DFT results

amorphous In-Ga-Zn oxide (In:Ga:Zn = 3:1:2), O atom (bonded to 3 In and 1 Ga; to 2 In and 1 Ga without the defect; 2.72 Å from the defect) at an O vacancy holding one H (charge +1; as H on metal; the missing O was bonded to 4 In; nearest metals In at 2.0 Å, In at 2.3 Å, In at 2.4 Å, In at 2.4 Å and In at 3.4 Å)
functional: LAK on r²SCAN geometries
remark: such values missed their lab check; a learned potential made the glass; the structure isn't a minimum in HSE06; includes a lasting rearrangement of the glass; the sign means little, as η is near 1
NQCC C_Q for ¹⁷O: -2.27 MHz

ZnInGaO₄ (R3m, No. 160), arsenic substituting for indium
functional: DFT (r2SCAN)
remark: this charge state isn't settled
Bader charge of the As atom in charge state +2: 2.75 e
Bader charge of the As atom in charge state 0: 1.73 e

WSi2 (I4/mmm), C11b structure, in tension along [110], other stresses relaxed
functional: DFT (r2SCAN)
remark: past the first instability in r2SCAN
minimum eigenvalue of the acoustic tensor at 12.5% tensile strain: 79.0 GPa
minimum eigenvalue of the acoustic tensor at 15% tensile strain: -119.2 GPa
minimum eigenvalue of the acoustic tensor at 17.5% tensile strain: -25.9 GPa

Si dangling bond back-bonded to two O atoms and one Si atom near the SiO₂/Si₀.₇₅Ge₀.₂₅(110) interface (Si₀.₇₅Ge₀.₂₅ strained to Si), 1.4 Å into the amorphous SiO2 from interface 1, total charge 0, reaction: Si• + H2O → Si-OH + H
functional: hybrid DFT (HSE06)
remark: one path at one site in one model; the released atom ends up bonded, not free; an end point may not be fully relaxed; the path dips below its start; not checked against measurements
energy difference between final and initial states, E_f − E_i: -0.58 eV

reaction RuCp2(g) + 10 (CH3)2NNH2(g) → Ru(s) + 10 CH3NCH2(g) + 10 HCN(g) + 15 H2(g)
functional: ωB97M-V with measured sublimation enthalpies
remark: this method missed its lab check
heat of reaction at 298 K (ΔH): 12.80 eV

the gas-phase reaction P(OiPr)3 → P(OH)(OiPr)2 + propene
functional: PBE0-D3(BJ)
magnitude of the imaginary vibrational frequency at the first-order saddle point: 1488 cm-1
TS C-H bond distance (cleaving bond): 1.263 Å
TS O-C bond distance (cleaving bond): 2.205 Å
transition-state O-H bond length (bond being formed): 1.441 Å

decomposition step of surface-bound cyclic CCHCHCHCHCH to cyclic CCCHCHCHCH plus adsorbed H on Mo(110)
functional: r²SCAN+rVV10//rev-vdW-DF2
remark: the same calculation in rev-vdW-DF2 missed its lab check
activation energy (E_a) relative to the adsorbed reactant state: 0.88 eV

Si-I, hafnium interstitial, q = +1, S = 3/2, approximately T_d symmetry
functional: PBEsol on HSE06 geometries
total hafnium spin population: 0.50 electrons
total silicon spin population: 2.50 electrons

O vacancy near the interface of amorphous Al₂O₃ on the (001) surface of bixbyite In₂O₃, in bixbyite In₂O₃, 0.0 Å from interface 1
functional: DFT (r2SCAN)
remark: one site in one model; the same calculation in HSE06 missed its lab check
charge-transition level (+2/0) above the valence band edge of bixbyite In₂O₃: 1.48 eV

interstitial H in amorphous In-Ga-Zn-O with an In:Ga:Zn atomic ratio of 1:1:4, structure 6, 156 atoms per cell
functional: hybrid DFT (HSE06)
remark: a learned potential made the glass; not checked against measurements; the RPA puts such levels lower in energy
(+1/-1) CTL below the CBM (minimum-energy site for each charge, hydridic H only at -1): -0.82 eV
thermodynamic (+1/-1) level measured downwards from the conduction band minimum, with the site optimized separately for each charge state: -0.68 eV

β-Si3N4(0001) with 6.0 OH and 6.0 NH per nm², reaction N-H* + Mo(NMe2)4 → N-Mo(NMe2)3* + HNMe2 (Mo(NMe2)4 = tetrakis(dimethylamido)molybdenum), 1.50 nm² cell
functional: r²SCAN+rVV10
remark: an unconfirmed saddle; its electronic state is in doubt; the slab has a lower form
lower bound on the imaginary frequency along the reaction coordinate at the transition state: 38 cm-1

Al (Fm3̄m, No. 225), brittle cleavage along a (111) sheet of As solutes occupying Al lattice sites, As at the cleaved surface after relaxation, As areal density 3.63 nm⁻², i.e. 1 per 4 in-plane primitive cells, uncharged cell, interlayer spacing 2.30 Å at the cut
functional: DFT (r2SCAN)
vacuum work function (of the face with As): 4.41 eV

adsorbate-free Co(0001), band of the skeletal bend at S bonded to C and three Co (mixed with the Co-S stretch of S bonded to C and three Co; skeletal bend at Co bonded to 9 Co and S; one mode per cell) at the reacting site after the step EtSH → SEt* + H* (EtSH dissociates at a bond to H), 0.8 nm² surface cell
functional: r²SCAN+rVV10
remark: the product may have lower forms
relative contribution of the named vibration to the band: 23 %

isolated system of one neutral sodium atom and one neutral iodine atom, lowest electronic state found, classical scattering, repulsive part of the potential, vs. center-of-mass energy
functional: scalar-relativistic MP2
remark: not checked against measurements
transport cross section at 100 eV: 3.72 Å²
transport cross section at 300 eV: 2.23 Å²
transport cross section at 1000 eV: 1.11 Å²

AlN(0001), with NH2 on three in four of the top Al atoms and NH3 on the rest, dicarbonyl(cyclopentadienyl)(ethyl)ruthenium adsorbed, 1.00 nm² cell, gas at 10 Pa
functional: transition-state theory on optB88-vdW//r²SCAN+rVV10
remark: not checked against measurements; the polar slab has an unscreened field
log10 of the equilibrium fractional coverage by the intact molecule at 250 °C, ignoring reactions: -7.4

the gas-phase dissociative ionization e⁻ + MoF4(NH2) → MoF4 + NH2⁺ + 2 e⁻
functional: B2GP-PLYP-D3(BJ)//ωB97X-D3(BJ)
remark: not checked against measurements
thermochemical onset at 0 K: 14.14 eV